DFT results

- AgNiZn2 [P4/mmm], on the lattice of RhNiZn2: vdW-DF-cx net spin moment 0.00 μB/atom
- Mn6Zn2CN [#225]: LDA net spin moment 0.68 μB/atom
- CrAu5 [P2/m]: r²SCAN+rVV10 (remark: not the ground state) net spin moment 0.73 μB/atom
- CsCl-type cobalt monosilicide [#221]: HSE12s net spin moment 0.47 μB/atom
- GdCuMnGe2 [#119]: HISS net spin moment 2.25 μB/atom
- γ′-trinickel aluminide [#221], (110)-plane biaxial strain: +2.4%: r²SCAN+rVV10 net spin moment 0.22 μB/atom; vs experiment: unstrained Ni3Al (L12, Pm-3m): saturation moment per atom 0.0575 μB
- Sr2CrNbO6 [#12], uniaxially strained by +3% along [010]: PBEsol (remark: not the ground state) net spin moment 0.30 μB/atom
- Fe3Al [Fm-3m]: AM05 net spin moment 1.39 μB/atom; vs experiment: saturation moment per atom 1.3 μB
- NiAu [P4/nmm], at 2 GPa: LDA+SOC net spin moment 0.22 μB/atom
- MnFe2Al3 [P4/mmm]: PBEsol+SOC net spin moment 0.52 μB/atom
- Fe6AlGe [#123]: LDA net spin moment 1.53 μB/atom
- FeRh5 [#10]: r2SCAN net spin moment 0.56 μB/atom
- antiperovskite Co3InN: PBEsol net spin moment 0.50 μB/atom
- epsilon-tricobalt nitride: optB86b-vdW net spin moment 0.62 μB/atom
- PrRhSi [#129]: HSE06 net spin moment 0.76 μB/atom
- L12 CrNi3 [Pm-3m]: r²SCAN+SOC net spin moment 0.56 μB/atom